First-principles data

1. tetragonal PtCuTeS [I$\bar{4}$m2]: r2SCAN (remark: doubtful: the cell and its end members may not have kept one structure) mixing enthalpy with respect to P4/mmm PtCuTe$_2$ and P4/mmm PtCuS$_2$ 71.25 meV per atom